Simulation summary

* triclinic Ba$_2$Sr$_4$Te$_5$S (P$\bar{1}$): GGA-PBEsol average volume per atom 36.4 A^3/atom
* RbSbTe2 (R3m): PET-MAD-S 1.6 (machine-learned potential) compression modulus 25 GPa
* PtPdIn (C2/m), (010) surface, 6.2 Å film: r2SCAN meta-GGA DOS within ~0.2 eV of E$_F$ 0.454 states/eV per atom
* hexagonal La$_2$RhPtP$_2$ (P$\bar{6}$m2), (11$\bar{2}$0) face, film thickness 6.2 Å: GGA-PBEsol specific surface energy 1.47 J/m²
* orthorhombic YNbIr$_2$Sb$_2$ (Pmn2$_1$), (100) face, film thickness 8.9 Å: HSE06 hybrid DFT electron affinity (EA) 3.82 eV
* Mg2SeTe (R-3m), neutral Mg interstitial, 52-atom cell: HSE06 hybrid DFT (remark: doubtful: the moment doesn't fit the electron count, so bands are partly filled on this k-mesh) calculated largest eigenvalue gap in the neighborhood of the Fermi level 0.991 eV, calculated E$_{LUMO}$ − E$_{HOMO}$ 0.000 eV, total spin moment per cell 1 Bohr magnetons, largest local magnetic moment (spin contribution) 0.048 Bohr magnetons
* tetragonal Ti$_2$Ni$_2$Al (P4/mbm), (101) face, film thickness 9.6 Å: HSEsol calculated bandgap 0.00 eV
* orthorhombic Hf$_3$Zr$_2$TiGe$_3$ (Amm2): r2SCAN meta-GGA DOS within ~0.4 eV of E$_F$ 0.557 states/eV per atom, mixing enthalpy with respect to P$\bar{6}$2m HfTiGe and P$\bar{6}$2m HfZrGe 10.93 meV/atom
* RuPt (P-6m2): r2SCAN meta-GGA average volume per atom 14.5 A^3/atom
* tetragonal Sc$_3$CoCu$_2$ (P4/mmm): PET-OMat-S (machine-learned potential) heat of formation -0.31 eV per atom
* tetragonal Ta$_2$Sn (I4/mmm), (100) face, film thickness 8.8 Å: HSE06 hybrid DFT DOS within ~0.2 eV of E$_F$ 0.417 states/eV per atom
* tetragonal Sc$_3$ZnAl$_2$ (P4/mmm), (101) face, film thickness 12.5 Å: SevenNet-l3i5 (machine-learned potential) specific surface energy 1.29 J/m²